{"formula": "stepped (0001) surface of 4H-SiC (bilayer step height), all other surface sites capped by H", "case": "reaction SiH4(g) → SiH3* + H* (dissociative adsorption; SiH3 goes to the C atom and H to the Si atom) at an atom of a step's edge and the lower terrace's nearest (bare C and bare Si), 2.62 nm² cell", "xc": "r2SCAN+rVV10", "length of the new Si-C bond in the product [Å]": 1.91, "length of the new H-Si bond in the product [Å]": 1.48}